Computed values

1. GeLiS2 (R-3m): r2SCAN+rVV10 elastic shear modulus 41 GPa, Young modulus 101 GPa